First-principles data

* B4P2AsSb (Pmm2), uniaxially strained by +1% along [001]: MACE-MPA-0 (machine-learned potential) V/N 14 Å³/atom